Simulation summary

rhombohedral Bi2CaO6Zr (space group R3), at 4.5 GPa
functional: r2SCAN meta-GGA
lowest optical phonon frequency at Γ (imaginary shown as negative): 80.01 cm^-1
relative permittivity εr (electronic contribution, averaged over directions): 5.308
mean long-wavelength refractive index: 2.304
Δn (ne − no): -0.077

La2AsTe (space group R-3m)
functional: r2SCAN meta-GGA
a: 4.446 Å
lattice constant c: 22.39 Å
crystallographic density Dx: 6.241 g/cm^3
mean nearest-neighbour distance: 3.118 Å
shortest As–neighbor distance in the first coordination shell: 3.059 Å
longest center-to-vertex distance in the As coordination polyhedron: 3.059 Å

tetragonal InTi2W (space group P4/mmm)
functional: TM
DOS within ~0.2 eV of EF: 0.612 states/eV per atom
Fermi velocity averaged over the Fermi surface: 3.560 10⁵ m/s

monoclinic Al3AsBP3 (space group Pm)
functional: evGW0@r2SCAN
calculated E_gap: 1.7 eV

Mg2Au3Zn3 (space group Amm2)
functional: HSE06 hybrid DFT
DOS within ~0.2 eV of EF: 0.220 states/eV per atom

monoclinic O5Sb2Sr2 (space group C2/m)
functional: HISS
calculated E_gap: 2.9 eV

Hf2SnSTeSe4 (space group P1)
functional: DFT (PBEsol)
DOS within ~0.4 eV of EF: 0.363 states/eV per atom

orthorhombic Po2Rb3Se2Ta (space group Fmm2)
functional: HISS
calculated E_gap: 2.4 eV

GeSi2 (space group P-3m1), +3% biaxial strain in the (0001) plane
functional: DFT (PBEsol)
atomic volume: 22 Å^3/atom

wurtzite beryllium telluride (space group P6_3mc), +0.75% biaxial strain in the (11-20) plane
functional: r2SCAN meta-GGA
a: 4.008 Å
lattice constant c: 6.640 Å
crystallographic density Dx: 4.938 g/cm^3
mean nearest-neighbour distance: 2.454 Å
shortest Te–neighbor distance in the first coordination shell: 2.454 Å
longest center-to-vertex distance in the Te coordination polyhedron: 2.476 Å
expt.: unstrained BeTe (F-43m): density = 5.09 g/cm³

rhombohedral Ag2Cl6Zr (space group R-3), -2% biaxial strain in the (0001) plane
functional: PET-MAD-S 1.6+D3(BJ) (machine-learned potential)
lowest optical phonon frequency at Γ (imaginary shown as negative): 37.29 cm^-1

Si3Ge3N8 (space group Cc)
functional: HSE06 hybrid DFT
remark: doubtful: it includes the strain energy of another functional's geometry
enthalpy of mixing ΔH_mix from the P31c end members Si3N4 and Ge3N4: 1.284 meV/atom